First-principles data

When the reaction SiH3CH3* → SiH2CH3* + H* on Si-terminated NbSi2(10-12) precovered with 5.2 I per nm² (1.53 nm² cell) is calculated with harmonic transition-state theory on r2SCAN+rVV10//rev-vdW-DF2 (remark: the same calculation in rev-vdW-DF2 missed its lab check on clean surfaces' barriers; the surface itself rearranges; the layer rearranges into a higher form than its reference, and a lower one may exist; any barrier to entering the layer is left out), the log10 of the reactive sticking coefficient at 300 °C, neglecting site blocking by the layer is -0.3. When Co on Ga's site in InGaZnO4 (P2/m) (Ga and Zn ordered in rows, charge -1, spin 3/2, about Cs symmetry, nucleus: O with 2 Zn at 1.94 Å, 1 Co at 2.00 Å and 1 Ga at 2.01 Å, 2.0 Å from the atom with the most spin) is calculated with HSE06 hybrid DFT, the ¹⁷O principal hyperfine coupling constant (smallest in magnitude) is -9.32 MHz, the ¹⁷O HFC principal value Aii (second largest in magnitude) is -11.4 MHz, the ¹⁷O HFC principal value Aii (greatest in magnitude) is -17.7 MHz and the core contribution to the ¹⁷O Fermi contact term is 2.14 MHz. We ran HSE06 hybrid DFT on Ti substitutional at the S site of freestanding single-layer 1T-HfS₂ (remark: a further charge may be stable) and found that its charge state with the lowest formation energy at midgap EF is 2 e, its stable charge state, max. is 2 e and its stable charge state, min. is 0.00 e. When the Ga–vacancy pair (GaGe–VGe) in germanium (Ge) (at the measured lattice, charge -1) is calculated with r2SCAN meta-GGA (remark: such values missed their lab check; the ground state's spin is unsure; one k-point can split like atoms by about 0.3 eV), the initial-state Ge 2p core-level binding energy shift relative to the pristine crystal for an atom 4.9 Å from the defect center is -0.13 eV, the initial-state ΔBE(Ge 2p) w.r.t. perfect crystal (one atom at r = 5.0 Å from defect center, 3rd highest value of 3 site types at this r) is -0.38 eV, the initial-state Ge 2p BE shift vs. pristine bulk (2-atom average, 5.0 Å from defect center, 2nd highest value of 3 site types there) is -0.22 eV and the average Ge 2p BE shift vs. the defect-free crystal in the initial-state approximation (2 atoms 5.0 Å from the defect centre, highest-valued of 3 groups at this distance) is -0.10 eV. We ran rev-vdW-DF2 on the reaction SiFN(CH3)2* → N(CH3)2* + SiF* on Si/Ti-terminated Ti5Si3(0001) (remark: not checked against measurements; the program warned about an electronic state) and found that its surface reaction energy ΔE, each adsorbate in its own cell is 0.22 eV. We ran HISS on H_i point defect near the interface of a-Y₂O₃ on a-SiO₂ (3.8 Å into the amorphous Y2O3 from interface 1, bonded to 1 O at charge +2, bonded to 3 Y at charge -1, Fermi level at the VBM of amorphous Y2O3, against H2 molecules) (remark: one site in one model; not checked against measurements) and found that its formation energy of the defect with charge q = +1 is -3.93 eV. When one impact of a neutral 25 eV Ne atom on α-quartz SiO₂(0001), bare and closed by Si–O–Si bridges (incident along the normal, aimed at a point 0.1 Å from the highest Si atom, on a line that passes 1.57 Å from O at the top and 1.51 Å from O 0.1 Å below the top, slab at 0 K, depths below the host's highest atom, negative above it) is calculated with r2SCAN molecular dynamics (remark: one trajectory, not a mean), the projectile kinetic energy Ek at time 36.2 fs is 5.75 eV and the projectile kinetic energy Ek at time 44.9 fs is 5.89 eV. We ran PBEsol ΔSCF on r2SCAN+rVV10 geometries on a surface O atom (bonded to H and 2 Zn; accepting an H bond from O; 0.2 Å above the adsorbate-free surface's top heavy atom) beside the adsorbed product of the step O-H* + InEt3 → O-InEt2* + C2H6 on (0001) face of wurtzite-structure ZnO after hydroxylation, carrying 5.6 OH bridges per nm² (coverage 0.92 per nm²) (remark: its lab check passed, but had no case like this; the slab has an unscreened polarization field; the slab's own field lowers the top's lines by roughly 0.2 eV against the substrate's; the product may have lower forms) and found that its BE(O 1s) relative to E_vac of the surface prior to adsorption (single-line experimental calibration) is 534.52 eV and its O 1s CLS relative to the substrate component is 1.00 eV. When the reaction AlH(CH2CHCH2)* → Al(CH2CHCH2)* + H* on Al-terminated Ni2Al3(10-11) is calculated with optB88-vdW//rev-vdW-DF2 (remark: the same calculation in rev-vdW-DF2 missed its lab check), the intrinsic activation energy of the surface step, from the adsorbed reactant is 0.38 eV. We ran HSE06 hybrid DFT on Ti on Ga's site near the interface of amorphous Al2O3 on amorphous InGa3Zn2O8 (0.4 Å into the amorphous InGa3Zn2O8 from interface 1, at a site bonded to 4 O) (remark: one site in one model; shallow levels aren't counted) and found that its most stable charge state over the full EF range of the a-InGa₃Zn₂O₈ bandgap is 1 e. When polar orthorhombic (Pca21) ZrO2 with Ga on 3.12% of the cation sites and V on 3.12% of the cation sites (stress-free, one quasi-random Zr30GaVO64 cell, uniform polarization reversal with oxygen crossing the cation planes, through Pbcm) is calculated with GGA-PBEsol (remark: not checked against measurements), the ferroelectric switching barrier is 127.8 meV per formula unit, the energy of the switched state referenced to the as-built state, dopants staying on the same sites is -0.4 meV per formula unit and the half the switched polarization along c is 73.3 μC/cm2. When Zr-O bond breaking by HF₂⁻(aq) in ZrO₂ modeled as a Zr(OH)₃-OZr(OH)₃ cluster (1 further explicit water, etchant at 1 mol/L, a path on which the metal first binds the new group) is calculated with PBE0-D3(BJ)/SMD//B3LYP-D4 (remark: this method missed its lab check; the metal has fewer neighbors than in many solids, so may react far more easily than its film; the metal may hold too few waters; with so few waters the barrier may be far off; ωB97M-V's barriers on metals are below measured ones; forms with a further bridge, which can be much lower, were left out), the overall free-energy barrier ΔG‡ (25 °C, largest climb from the reactants or any earlier minimum) is 53.4 kJ/mol and the log10 of the reaction rate per bond in 1/s from the Eyring equation at 25 °C with 1 M etchant is 3.4. We ran DD-r2SCAN on a Tc substitutional on Si (TcSi) in β-silicon nitride (net spin 0 μB at charge -3 and 1 μB at charge -4, in a metastable form at charge -4) (remark: one charge is never the lowest (negative U); an unsure charge correction; such values missed their lab check) and found that its vertical excitation energy from the defect level to the CBM, initial charge state -4 is 1.95 eV and its vertical photoluminescence energy for hole capture at charge -4 is 5.00 eV. When the O–vacancy complex (Oᵢ–V_Al) in Al₄Ca (#139) (vacancy on the 4e Al site, in a hole beside the vacant site) is calculated with r2SCAN meta-GGA, the relaxation volume in a 180-site supercell is -9.3 Å3, the shortest defect–Al distance is 1.78 Å and the separation between the O defect and the vacancy center is 2.35 Å. When La-substituted m-phase HfO₂ (P21/c), cation-site fraction 12.5%, compensating vacancies on 3.12% of the O sites, dopants filling adjacent cation planes in turn with the planes normal to the polar phase's a axis (stress-free, Hf28La4O62 cell) is calculated with HSE06 on r2SCAN+rVV10 geometries (remark: not checked against measurements), the calculated band gap (counting any defect levels) is 5.04 eV. We ran r2SCAN ΔSCF on HSE06 geometries on a C atom (bonded to 4 Si at 1.94 to 1.96 Å; 1.2 Å from the defect's centre; 0.6 Å into the 4H-SiC from the interface at the C face (000-1) of 4H-SiC) at an O vacancy (charge 0; 0.6 Å into the amorphous SiO2 from the interface at the C face (000-1) of 4H-SiC) in a stack of nitrided SiO2 on the polar faces of 4H-SiC (remark: atoms' shifts narrowly missed their lab check; one small model of the interface; a lower structure may be missing) and found that its C 1s binding energy shift with respect to the same atom without the defect is -1.29 eV. We ran r2SCAN+rVV10 + harmonic transition-state theory on rescaled r2SCAN geometries and vibrations on P diffusing interstitially in ruthenium(IV) oxide (RuO₂) (#136) (in the slowest direction, along [001]) (remark: not checked against measurements; run without spin, though r2SCAN would give the crystal moments; one saddle of the network is mostly a move of host atoms, with an assumed prefactor; a lower path may have been missed; most of the impurity would be trapped at vacancies, so a measured diffusivity would be lower) and found that its log₁₀ D (D in m²/s) at 100 °C is -31.0, its log₁₀ D (D in m²/s) at 400 °C is -20.4, its log₁₀ D (D in m²/s) at 800 °C is -15.5, its Arrhenius activation energy Ea of diffusion at 400 °C is 1.76 eV and its common logarithm of the diffusion frequency factor D₀ in m²/s at 400 °C is -7.3. We ran HISS on an O vacancy near the interface of amorphous SiO2 on β-Ga2O3(010) (4.3 Å into the amorphous SiO2 from interface 1, at a site bonded to 2 Si) (remark: one site in one model; a metastable level in HSE06; the same calculation in HSE06 missed its lab check) and found that its (+1/0) CTL referenced to the VBM of β-Ga₂O₃ is 1.93 eV. We ran r2SCAN on HSE06 geometries on the Sc–Zr complex (ScHf–ZrHf) in ferroelectric orthorhombic hafnia (charge 0, spin 1/2, about C1 symmetry, nucleus: Zr with 7 O at 2.02 to 2.29 Å, part of the defect, 3.73 Å from the atom with the most spin) (remark: the electron may be partly the host's own) and found that its CQ(⁹¹Zr) is 20.5 MHz and its net spin within the atom's Voronoi cell is -0.001 electrons. When a Ga atom (neighbours O at 1.86, 1.92 and 2.05 Å; H at 1.71 Å; nearest metal Ga at 2.58 Å; 1.43 Å from the defect) at an O vacancy holding one H (charge -1; as H on metal; the missing O was bonded to 2 Ga and 1 Zn; nearest metals Ga at 1.4 Å, Ga at 1.6 Å, Zn at 1.7 Å, Zn at 3.2 Å and Zn at 3.3 Å) in amorphous Ga-Zn oxide (Ga:Zn = 1:5) is calculated with HSE06 on r2SCAN geometries (remark: such values missed their lab check; a learned potential made the glass; it may ionize in a larger cell; metals trap two of the electrons, and in HSE06 such forms are almost never as stable as charge +1), the ⁷¹Ga C_Q is 9.4 MHz and the ηQ is 0.80. We ran r2SCAN ΔSCF on the Be–H complex (Be_Al–Hᵢ) in aluminum arsenide (AlAs) (charge 0, atom: As with 1 Be at 2.23 Å and 3 Al at 2.46 Å, 2.2 Å from the defect) (remark: such values missed their lab check; one k-point can split like atoms by about 0.3 eV) and found that its change in arsenic 3d binding energy from its perfect-crystal value is -0.13 eV, its initial-state contribution to the As 3d core-level shift relative to the perfect crystal is -0.15 eV and its final-state relaxation contribution to the As 3d BE shift from the perfect-lattice value is 0.02 eV. We ran LDA on PBEsol geometries on iodine atoms randomly occupying rhodium lattice sites in rhodium metal (Rh) (#225) (5.8 per 100 lattice sites) and found that its N(EF) is 1.3 states/(eV atom). We ran transition-state theory on RPBE with r2SCAN+rVV10's prefactor on one adsorbed Al atom at a B-type step (triangular microfacet) of Al(111) with an alternating Al–Cu step edge (remark: the same calculation in r2SCAN+rVV10 missed its lab check on barriers; the added element's arrangement is assumed) and found that its k_edge per path for hopping along the step foot (T = 25 °C) is 1.3e+06 s⁻¹, its k_edge per path for hopping along the step foot (T = 100 °C) is 2.6e+07 s⁻¹, its k_edge per path for hopping along the step foot (T = 250 °C) is 7.7e+08 s⁻¹ and its k_edge per path for hopping along the step foot (T = 400 °C) is 5.1e+09 s⁻¹. We ran binary-encounter-Bethe (BEB) theory on G0W0 levels//ωB97X-D3(BJ) on gaseous SnHMe2 (name: hydridodimethyltin) (remark: not checked against measurements) and found that its electron energy at the ionization cross section maximum is 61 eV. When randomly placed As atoms on Mo sites in Mo (Im-3m) (3.0 per 100 lattice sites, atoms at rest, averaged over directions) is calculated with PBEsol + Kubo-Greenwood, the electrical resistivity in the T → 0 limit is 23.6 uOhm cm and the concentration-normalised residual resistivity of the defects is 7.9 μΩ cm per % of sites. When an unsupported (-111) nanosheet comprising 6 cationic layers of m-Hf₀.₅Zr₀.₅O₂ (P21/c) (Hf and Zr in alternate planes, with 2 H2O taken up on each face, doped with 2 Y for Hf and 1 O vacancy per 44 Å² cell, dopants in the middle layers) is calculated with LDA on r2SCAN+rVV10 geometries (remark: not checked against measurements; sensitive to the arrangement of H; its sign can depend on which middle layer the dopants took), the Δ(ΔE_vac) on doping (higher minus lower vacuum-level face of the undoped film) is -0.19 eV. When the product complex of the gas-phase protolysis Rh(EtCp)(chd) + HCl → Rh(chd)Cl + EtCpH (singlet; EtCpH: 1-ethylcyclopentadiene, chd: 1,3-cyclohexadiene) is calculated with ωB97X-D3(BJ), the H–C separation for the bond created by the reaction is 1.10 Å and the bond order (Mayer) of the H–C bond formed on going from reactants to products is 0.93. We ran PBEsol on r2SCAN geometries on Sb diffusing interstitially in ditantalum nitride (Ta₂N) (#162) (remark: not checked against measurements) and found that its barrier to migration parallel to the (001) plane is 1.22 eV, its migration barrier in all three dimensions is 2.87 eV and its dissolution energy of Sb at the rate-limiting saddle point (reference: bulk antimony) is 10.13 eV. We ran DFT-LDA on the AcBbA BcCaB to AcBbA CaAbC sliding transition in a bilayer of α-In₂Se₃-type In₂S₃ with the fourfold sides facing (at -2% biaxial strain, sites lettered from the bottom, anions in capitals) (remark: not checked against measurements) and found that its 2D stiffness coefficient C11 of a single layer is 92.4 N/m and its 2D stiffness coefficient C12 of a single layer is 40.2 N/m. When a Ga atom (bonded to 1 O at 1.85 Å and 2 N at 1.89 Å; 2.3 Å from the defect's centre; 0.8 Å into the Al0.25Ga0.75N from the interface at the Ga face (0001) of Al0.25Ga0.75N) at an N vacancy with added F (charge +2; 1.4 Å into the Al0.25Ga0.75N from the interface at the Ga face (0001) of Al0.25Ga0.75N) in a stack of Al₂O₃ film on the Al₀.₂₅Ga₀.₇₅N(0001) substrate is calculated with PBEsol ΔSCF on HSE06 geometries (remark: atoms' shifts narrowly missed their lab check; one small model of the interface; the glass has partly ordered), the Ga 2p binding energy shift referenced to the average in the interior of defect-free Al₀.₂₅Ga₀.₇₅N is 2.01 eV, the initial-state (IS) core-level shift ΔEIS of Ga 2p, with the mean binding energy inside the defect-free Al₀.₂₅Ga₀.₇₅N taken as zero is 1.73 eV and the Ga 2p core-level shift due to final-state screening, measured from the interior average of the Al₀.₂₅Ga₀.₇₅N with the defect absent is 0.28 eV. When polar orthorhombic (Pca21) ZrO2 with Al on 12.5% of the cation sites and compensating vacancies on 3.12% of the O sites ((001) film at +2% biaxial strain, one quasi-random Zr28Al4O62 cell) is calculated with r2SCAN+rVV10 (remark: the polar phase is strongly distorted; a more distorted form of the stress-free polar phase is lower), the crystal density is 5.501 g cm⁻³ and the effective polar phonon frequency ω_eff is 247 cm^-1. When a C atom (in C2H5; bonded to 2 H and C, and to 3 Ni of the surface) of the adsorbed product of the step ZnEt2 → ZnEt* + Et* on bare Ni(111) (coverage 1.20 per nm²) is calculated with r2SCAN ΔSCF on r2SCAN+rVV10 geometries (remark: not checked against measurements; the product may have lower forms), the C 1s CLS (reference: C bonded to 3 H and C in gas-phase Et2Zn, work function φ of the adsorbate-free surface added) is -1.41 eV, the initial-state part of the C 1s shift (relative to C bonded to 3 H and C in gaseous ZnEt2, after adding the adsorbate-free surface's work function) is 2.37 eV and the final-state (screening) part of the C 1s shift (relative to C bonded to 3 H and C in gaseous ZnEt2, after adding the adsorbate-free surface's work function) is -3.78 eV.